compound  case  functional  remark  segregation energy relative to the equivalent site in bulk NiSi (negative if bound), most stable site [eV]
MnP-type NiSi (110) twin boundary with Cl in place of Si  with 1.47 solute atoms per square nanometre  PBEsol  not checked against measurements  -0.41